gaseous MeSO3H, name: methanesulfonic acid / ωB97X-D3(BJ) / zero-point energy EZP: 1.717 eV
amorphous InGaZnO4 of low density (5.53 g/cm³), Zn atom (bonded to 4 O at 1.92 to 2.10 Å), defect-free, quenched sample 4 / r2SCAN with semicore states (remark: such values missed their lab check; a learned potential made the glass; the sign means little, as η is near 1) / QCC C_Q for Zn-67: 22.4 MHz
reaction Mo(PhEt)* → Mo* + PhEt* on Mo(321), PhEt: ethylbenzene / rev-vdW-DF2 (remark: the barrier may be too low, as DFT didn't follow the whole path) / r(Mo···C) of the scissile bond in the transition structure: 3.17 angstrom / magnitude of the imaginary frequency at the transition state in the rigid-slab approximation: 56 1/cm / net Bader charge of the adsorbate at the transition state: -1.11 e / zero-point energy correction to the forward activation energy: 0.01 eV
the Σ59 (7-13)[11-2] symmetric tilt grain boundary in CsCl-type RhAl / PBEsol + Landauer transport (remark: the same calculation in r2SCAN missed its lab check on pure metals' clean boundaries) / resistance–area product (RA): 3.56 fΩ m² / mean electron reflectivity: 61.7 % / area-normalised Landauer conductance, G/A: 0.1730 ×10¹⁵ S/m²
clean Cu(111) single-crystal surface, ordered monolayer of the phosphonic acid C18H39O3P (R-PO(OH)2 → RPO3* + H2, R = octadecyl), 3.64 molecules/nm², 1 per cell / BEEF-vdW on rev-vdW-DF2 geometries (remark: not checked against measurements) / per-molecule reaction energy ΔEr (from the uncoated surface and gaseous reactant, ΔEr < 0 favorable): -0.96 eV / substrate workfunction (WF) before SAM deposition: 4.98 eV
TaF₄* + NH₂* formation from Ta(NH₂)F₄* on the (101̄1) plane of ε-TaN with a terminating N layer / harmonic transition-state theory on r2SCAN+rVV10//rev-vdW-DF2 (remark: the same calculation in rev-vdW-DF2 missed its lab check on barriers; an earlier saddle may be higher) / log10 kf(200 °C) in s⁻¹: 6.8 / log10 kf(300 °C) in s⁻¹: 8.0 / log10 kf(400 °C) in s⁻¹: 8.8 / log10 of the backward rate constant in site⁻¹ s⁻¹ at 300 °C and unit coverages: 1.3
amorphous indium gallium zinc oxide with an atomic ratio of In:Ga:Zn = 1:1:2, O atom (neighbours Ga at 1.84 Å (which has 4 O), Ga at 1.89 Å (5 O), Zn at 1.92 Å (5 O)), quenched structure 2, no defects / DFT (r2SCAN) (remark: not checked against measurements; a learned potential made the glass) / O 1s binding energy shift without final-state effects, relative to the O average in the defect-free film: -0.16 eV
aqueous conversion of [Ti(OH)₄(H₂O)₂] and C₄H₆O₅ into [Ti(C₄H₃O₅)(OH)(H₂O)₂] with elimination of 3 H₂O, ligand, in any protonation state: L-malate / ωB97M-V/SMD//B3LYP-D4 with no outer waters (remark: not checked against measurements, and ωB97M-V/SMD's mean absolute error on binding constants is 8.1 log units) / log K at 25 °C: 10.5 / standard Gibbs free energy change for the reaction at 25 °C: -60.0 kJ/mol
otherwise clean AlN(11-20), reaction OH* → O* + H* (decomposition of an adsorbed fragment; the group's H moves to a surface N atom that is three or more bonds from its site, and its O atom bonds to a surface Al atom that is two bonds from its site) at two bonded surface atoms (Al-OH and N-H), 1.07 nm² cell / r2SCAN+rVV10 (remark: this method missed its lab check on barriers) / Ea: 1.37 eV / activation energy of the backward reaction: 0.14 eV
clean surface of Al₂O₃ in the amorphous phase, Cl atom (bonded to Al of the surface; one of 2 alike) of reacted SiCl4 (split into Cl2Si (on O) and 2 × Cl (on Al)), adsorbed at an areal density of 0.90/nm² / HSE06 ΔSCF on r2SCAN+rVV10 geometries (remark: its lab check passed, but had no case like this; one small patch, and a learned potential made the glass; other products may be lower) / Cl 2p3/2 XPS binding energy referred to the vacuum level of the surface before adsorption and calibrated to a single measured peak: 204.44 eV
β-Si₃N₄, point defect Mg_Si, N↑ − N↓ equivalent to 1 μB at q = -1 and 0 μB at q = -2 / hybrid DFT (HSE06) (remark: such values missed their lab check) / emission FWHM at 0 K for electron capture in charge state -1: 0.67 eV
amorphous oxide of In and Zn in the atomic ratio 1:3, O atom (bonded to 1 In and 3 Zn; 2.80 Å from the defect) at interstitial H (charge +1; as a hydroxyl; nearest metals Zn at 2.3 Å, Zn at 2.3 Å, Zn at 2.5 Å, Zn at 2.5 Å and In at 2.6 Å) / LAK on r2SCAN geometries (remark: such values missed their lab check; a learned potential made the glass; the sign means little, as η is near 1) / oxygen-17 quadrupolar coupling C_Q: -1.45 MHz
SOI₂ → SOI + I (gas phase) / ωB97M-V//ωB97X-D3(BJ) (remark: not checked against measurements) / bond dissociation energy (BDE) at 0 K: 0.90 eV
reaction Co(iPr-amd)* → Co(CH3CH(CH3)NC(CH2)NCH(CH3)CH3)* + H* on Si-terminated CoSi2(111), iPr-amd: N,N'-diisopropylacetamidinate / rev-vdW-DF2 (remark: this method puts whole depositions too far uphill) / reaction energy for separately adsorbed reactants and products: 0.69 eV
complexation equilibrium [Bi(HO₂)₂(H₂O)₄]⁺ + HO₂⁻ ⇄ [Bi(HO₂)₂(H₂O₂)(OH)] + 3 H₂O in water, ligand, in any protonation state: peroxide / r2SCAN-D4/SMD//B3LYP-D4 with no outer waters (remark: the same calculation in ωB97M-V/SMD missed its lab check; the method's mean absolute error on like measurements is 8.8 log units) / log10 of the complex formation constant at 25 °C: 17.6
amorphous indium gallium zinc oxide with an atomic ratio of In:Ga:Zn = 5:1:3, Zn atom (bonded to 4 O; 3.89 Å from the defect) at an O vacancy (charge 0; the missing O was bonded to 2 In, 1 Ga and 1 Zn; nearest metals In at 1.6 Å, In at 2.0 Å, Zn at 2.5 Å, Ga at 2.8 Å and Zn at 3.6 Å) / HSE06 on r2SCAN geometries (remark: such values missed their lab check; a learned potential made the glass) / QCC C_Q for Zn-67: 16.6 MHz